1. cubic In₂O₃, substitutional Ag on the In site, on the In site with 6 O neighbours at a mean 2.19 Å, net spin 0 μB at charge 0 and 1 μB at charge -1: r²SCAN (remark: such energies were too low in their lab check) Franck-Condon photoionization energy for electron release from charge -1 0.98 eV
2. 4H-SiC (P6₃mc), substitutional Ge on the Si site adjacent to substitutional S on the C site, on the hexagonal site of C and the hexagonal site of Si, net spin 0 μB at charge +2 and 1 μB at charge +1: HSE06 (remark: the pair isn't bound at some charges; such energies were too low in their lab check) Franck-Condon photoionization energy for electron release from charge +1 1.15 eV, vertical photoluminescence energy for hole capture at charge +1 1.99 eV
3. C-type Y₂O₃, substitutional Ni on the Y site, on the Y site with 6 O neighbours at a mean 2.28 Å, net spin 0 μB at charge +1 and 1 μB at charge 0: HISS (remark: a lower electronic state was found; the host also self-traps holes; such values missed their lab check) vertical photoionization energy for hole emission from charge state +1 2.78 eV
4. anatase TiO2 (I41/amd), Mg on Ti's site, net spin 1 μB at charge -1 and 0 μB at charge -2: r²SCAN (remark: one charge is never the lowest (negative U); the host also self-traps holes; such energies were too low in their lab check) vertical photoionization energy for hole emission from charge state -1 1.49 eV
5. hexagonal La₂O₃, substitutional Cu on the La site, net spin 2 μB at charge +2 and 1 μB at charge +1: HISS (remark: it has rearranged away from the named sites; the same atoms are lower as another defect; the host also self-traps holes; such values missed their lab check) vertical photoionization energy for hole emission from charge state +2 2.31 eV
6. low quartz (SiO₂), substitutional P on the Si site adjacent to interstitial H, net spin 0 μB at charge 0 and 1 μB at charge -1: DD-r²SCAN (remark: one charge is never the lowest (negative U); such values missed their lab check) Franck-Condon photoionization energy for electron release from charge -1 3.91 eV, vertical photoluminescence energy for hole capture at charge -1 6.67 eV
7. monoclinic HfO₂ (P2₁/c), substitutional Lu on the Hf site adjacent to substitutional Lu on the Hf site, net spin 0 μB at charge 0 and 1 μB at charge -1, in a metastable form at charge -1: DD-r²SCAN (remark: one charge is never the lowest (negative U); the host also self-traps holes; such values missed their lab check) vertical photoionization energy for hole emission from charge state 0 6.26 eV
8. beta-Ga₂O₃, substitutional Se on the O site, on the O site with 3 Ga neighbours at a mean 1.91 Å, net spin 1 μB at charge +3 and 0 μB at charge +2: r²SCAN (remark: one charge is never the lowest (negative U); the host also self-traps holes; such energies were too low in their lab check) vertical photoionization energy for hole emission from charge state +3 1.15 eV
9. monoclinic ZrO2 (P21/c), Sr on Zr's site, net spin 2 μB at charge +2 and 1 μB at charge +1, in a metastable form at charge +1: r²SCAN (remark: the same atoms are lower as another defect; one charge would lose its carrier to a band; the host also self-traps holes; such energies were too low in their lab check) vertical photoionization energy for hole emission from charge state +2 0.36 eV
10. alpha-Al₂O₃ (R3̄c), substitutional Te on the O site, net spin 0 μB at charge 0 and 1 μB at charge -1: r²SCAN (remark: one charge is never the lowest (negative U); one charge would lose its carrier to a band; such energies were too low in their lab check) Franck-Condon photoionization energy for electron release from charge -1 2.63 eV, vertical photoluminescence energy for hole capture at charge -1 4.52 eV
11. ordered Hf₀.₅Zr₀.₅O₂ (Pc), substitutional Al on the Hf site, net spin 1 μB at charge 0 and 0 μB at charge -1: HSE06 (remark: the same atoms are lower as another defect; the host also self-traps holes; such energies were too low in their lab check) vertical photoionization energy for hole emission from charge state 0 2.55 eV
12. rutile SnO₂ (P4₂/mnm), substitutional Bi on the Sn site, net spin 1 μB at charge 0 and 0 μB at charge -1: r²SCAN (remark: such energies were too low in their lab check) Franck-Condon photoionization energy for electron release from charge -1 0.72 eV, vertical photoluminescence energy for hole capture at charge -1 1.06 eV
13. wurtzite GaN (P6₃mc), substitutional Li on the Ga site adjacent to interstitial F, net spin 0 μB at charge -1 and 1 μB at charge -2: HSE06 (remark: a lower electronic state was found; such energies were too low in their lab check) Franck-Condon photoionization energy for electron release from charge -2 3.18 eV
14. beta-Si₃N₄ (P6₃/m), substitutional O on the N site adjacent to the N vacancy, on the N site with 3 Si neighbours at a mean 1.73 Å and the N site with 3 Si neighbours at a mean 1.74 Å, net spin 0 μB at charge -2 and 1 μB at charge -3: HISS (remark: such values missed their lab check) Franck-Condon photoionization energy for electron release from charge -3 1.99 eV, vertical photoluminescence energy for hole capture at charge -3 4.64 eV